crystal; space group; method; capacity on filling it with Li [mAh/g]
Ni3Ca2O8; C2/m; derived from the filling of voids (a learned potential's choice of filling); 69
V2NaO4; C2/c; derived from the filling of voids (a learned potential's choice of filling); 137